We ran PBEsol ΔSCF on r2SCAN+rVV10 geometries on a surface Hf atom (bonded to 6 O, and to O of the adsorbate; 1.1 Å below the adsorbate-free surface's top heavy atom) beside intact adsorbed N2O on pristine ($\bar{1}$11) facet of m-HfO$_2$ (coverage 0.76 per nm²) (remark: its lab check passed, but had no case like this; less sure for a transition metal in a compound) and found that its ΔBE(Hf 4f7/2) vs. the substrate peak is 0.30 eV.